Computed values

Within DFT (r2SCAN), an O atom (neighbours Ga at 1.82 Å (which has 4 O), In at 2.07 Å (4 O), In at 2.20 Å (5 O); 2.48 Å from the defect) at interstitial H (charge -1; as H on metal; nearest metals In at 2.0 Å, In at 2.0 Å, Zn at 2.4 Å, Zn at 2.9 Å and In at 3.1 Å) in a-InGaZnO$_4$ (low density, 5.53 g/cc) (remark: such values missed their lab check; a learned potential made the glass; usually not the lowest form at this charge) is found to have a ¹⁷O NMR quadrupolar coupling parameter C_Q of 5.94 MHz and an asymmetry parameter η of the electric field gradient tensor of 0.14.